First-principles data

GGA-PBEsol predicts that Si(111) terminated with 2/3 F and 1/3 H has an E<sub>graft</sub> of -0.545 eV per site.